Calculated properties

formula, symmetry, system, theory, remark, electron affinity χ [eV]
GaAl4P4As, Imm2, "(100) surface, 7.8 Å film", r²SCAN, -, 4.2
MgLu2TiO6, P21/c, "(010) surface, 8.3 Å film", HSE06, -, 2.3
Hf2CN4, "P-3m1, #164", "(10-11) facet, 5.7 Å thick film", r2SCAN+D3(BJ)-ATM, -, 2.6
TiSiC2, P-4m2, "(100) surface, 14.3 Å film", MS-PBEl, -, 3.5
CeYbSe3, "Cmcm, #63", "(100) facet, 8.0 Å thick film", r²SCAN, 4f levels left out, 5.1
Sr2Ba2P2O, "I4/mmm, #139", "(100) facet, 9.6 Å thick film", HSE06, -, 1.3
ordered Mg0.4Cd0.6S, "I-4m2, #119", "(100) facet, 4.1 Å thick film", HSE12s, -, 3.3
ordered In0.5Al0.5N, "Pna21, #33", "(010) facet, 10.0 Å thick film", LDA, -, 4.5
SnPbMgSe3, "P3m1, #156", "(11-20) facet, 8.3 Å thick film", HISS, -, 3.3
SnFr2I4, "I4/mmm, #139", "(100) facet, 12.3 Å thick film", HISS, -, 3.1
Mo3W2S4Se6, "Cm, #8", "2D form, 1L", HSE06+D3(BJ), -, 3.8
ordered Ge0.4Si0.6, "C2/c, #15", "(001) facet, d_slab = 15.5 Å, hydrogen termination", HSE06, -, 3.4
Rb2TeBr6, "I4/m, #87", "(101) facet, 18.6 Å thick film", r²SCAN, -, 3.9
LiInI4O12, -, "Ge substituting for I (site 2 of 2) in a sheet, 1 in 8", PBEsol, -, 6.5
CsVMo2O8, P-3m1, "(10-10) surface, 4.9 Å film", LDA, -, 5.1
CdNaRbO2, -, "(001)-oriented film, ≈7-Å-thick layer with the outermost Rb substituted by Tl, indices in the ordered crystal's lattice basis", HISS, -, 1.8
ordered Zr0.75Ti0.25O2, "Cmmm, #65", "(100) facet, 10.1 Å thick film", SG4, -, 4.6
SnZnTl2Se4, "I-42m, #121", "(100) facet, 8.0 Å thick film", HSE06, -, 4.7
HgCu2GeS3Se, "Cm, #8", "(010) facet, 11.7 Å thick film", PBEsol, -, 4.9
Au3TlO6, "C2/m, #12", "2D form, 1L", HISS, -, 4.0
InKS, "Cmcm, #63", "(001) facet, 15.0 Å thick film", HSE06, -, 2.7
BiSbSeTe2, "R-3m, #166", "2D form, 3-layer", r2SCAN+D4, doubtful, 4.5
BeZn2Te3, -, "(100) film, about 8 Å thick ({110} on the underlying cubic axes), with Se for the outermost Te", PBEsol, -, 3.8
HgK2GeSe4, "I-42m, #121", "(100) facet, 15.9 Å thick film", HSE06, -, 3.5
AlAuS2, "P2/c, #13", "(010) facet, 10.6 Å thick film", r2SCAN+rVV10, -, 3.8
Al2SiS, I-42d, "(110) surface, 15.7 Å film", HSE06, -, 4.3
MgCaGe, "Pnma, #62", "(001) facet, 8.3 Å thick film", MS-B86bl, -, 2.3
KAuCl2, C2/m, "(100) surface, 12.2 Å film", HSE06, -, 2.2
HfPbO3, "R-3, #148", "(10-11) facet, 13.9 Å thick film", BLYP, -, 2.4
LaSbO4, "C2/c, #15", "(001) facet, 4.1 Å thick film", HISS, -, 2.4
MoWS2Te2, "Pm, #6", "2D form, 1L", LDA, -, 3.9
Hg2MgSSe2, "Cmc21, #36", "(010) facet, 3.6 Å thick film", r2SCAN+D3(BJ)-ATM, -, 3.9